Calculated properties

Task: estimate the MS0 result for Be2Mg2STe3 [No. 115].
Answer: calculated direct band gap 2.496 eV

Task: estimate the DFT-PBEsol result for CdTe (at 3 GPa).
Answer: arithmetic mean of the Voigt and Reuss shear moduli 12.68 GPa, Hill Young's modulus EH 35.35 GPa, single-crystal elastic constant C11 65.20 GPa, single-crystal elastic constant C12 50.66 GPa and single-crystal elastic constant C44 18.40 GPa
When CdTe (F-43m) at ambient pressure is measured, the shear modulus is 14.2 GPa and the Young's modulus is 37.3 GPa. When CdTe (cubic, F-43m) at ambient pressure is measured, the C12 is 36.7 GPa. When CdTe (zincblende, F-43m) at ambient pressure is measured, the C11 is 53.51 GPa (298 K) and the C44 is 20.44 GPa (300 K).